We ran PBEsol on V4InGaC2 (No. 187) and found that its lowest optical phonon frequency at Γ (imaginary shown as negative) is 78.54 cm^-1. We ran MACE-MPA-0+D3(BJ) (machine-learned potential) on BaPdO3 (No. 12) and found that its lowest optical phonon frequency at Γ (imaginary shown as negative) is 48.27 cm^-1. When TiTaNiAu (No. 99) is calculated with PET-OMat-S (machine-learned potential), the lowest optical phonon frequency at Γ (imaginary shown as negative) is 105.2 cm^-1. We ran PBEsol on Co4NiAl5 (No. 123) and found that its lowest optical phonon frequency at Γ (imaginary shown as negative) is 107.7 cm^-1. When MgSc2Se (R-3m) is calculated with PET-OMat-S (machine-learned potential), the lowest optical phonon frequency at Γ (imaginary shown as negative) is 139.4 cm^-1. We ran PBEsol on Zr5In3 (No. 69) and found that its lowest optical phonon frequency at Γ (imaginary shown as negative) is 63.98 cm^-1. When Mn2Rh3Ge (No. 65) is calculated with PET-OMat-S (machine-learned potential), the lowest optical phonon frequency at Γ (imaginary shown as negative) is 88.39 cm^-1. We ran PBEsol on In5N3As2 (No. 166) and found that its lowest optical phonon frequency at Γ (imaginary shown as negative) is 46.92 cm^-1.